Simulation summary

[DD-RSH-CAM] As₂Se₃ (arsenic triselenide) (C2/m, #12), Sc substituting for As, 4i site, CN = 6 (Se), mean d = 2.68 Å (remark: this charge state isn't settled): distance between Sc and its nearest neighbor Se in the 0 charge state = 2.65 angstrom, Sc dopant offset from the lattice site at q = 0 = 0.13 angstrom, distance between Sc and its nearest neighbor Se in the -2 charge state = 2.63 angstrom, Sc dopant offset from the lattice site at q = -2 = 0.16 angstrom